First-principles data

crystal & symmetry & system & theory & remark & result \\
\hline
tetragonal Li6O2BrCl & #123 & 1 + 1 superlattice & DFT-PBEsol & - & VRH shear modulus G 40.30 GPa; Young's modulus E in the Hill approximation 97.07 GPa; Poisson's ratio (Voigt–Reuss–Hill average) 0.204; v_L (polycrystal) 6.379 km/s; polycrystalline transverse sound velocity 3.889 km/s; elastic-constant Debye temperature T_D 562.1 K \\
InTe & - & sheet & DFT-r2SCAN & - & EA 3.71 eV \\
TaTiB4 & P6/mmm & 2 + 2 superlattice & DFT-PBEsol & - & cell volume per atom 8.7 Å³ per atom \\
PtSSe & - & sheet, two layers, parallel, S over Pt & DFT-HSE06 & doubtful & ionization potential 5.42 eV \\
monoclinic Al3Ga3P2As2Sb2 & #6 & 1 + 1 superlattice & DFT-r2SCAN & - & calculated bandgap energy 1.00 eV \\
orthorhombic Rh2SiGe & #26 & 3 + 3 superlattice & RPBE & - & density of states N(E) averaged over approximately E_F ± 0.4 eV 0.373 states/eV per atom \\
orthorhombic Li2ClBr & #26 & - & DFT-HSE06 & - & calculated bandgap energy 6.51 eV \\
monoclinic LaScTa2O8 & #8 & - & SevenNet-l3i5 (machine-learned potential) & - & formation energy per atom -3.15 eV/atom \\
WS2 & - & two-dimensional crystal & DFT (LDA) & - & EA 3.95 eV \\
Si & - & two-dimensional crystal & r2SCAN+rVV10 & - & calculated bandgap energy 0.00 eV \\
trigonal ZrSnSSe3 & #156 & 1 + 1 superlattice & PBE+D3(BJ) & - & formation energy per atom -0.93 eV/atom \\
V2CAs MAX phase & - & - & DFT-PBEsol & - & cell volume per atom 11.6 Å³ per atom \\
InGaSe2 & - & two-dimensional crystal, two layers, turned 180°, Se over Se & r2SCAN+D3(BJ) & doubtful & EA 4.17 eV \\
WSSe & - & sheet & PBE+D3(BJ) & - & formation energy per atom -0.65 eV/atom \\
GeSb2Se4 & - & two-dimensional crystal & DFT (LDA) & doubtful & work function 5.10 eV \\
rhombohedral InGa2AlO6 & #146 & - & DFT (LDA) & - & formation energy per atom -2.45 eV/atom \\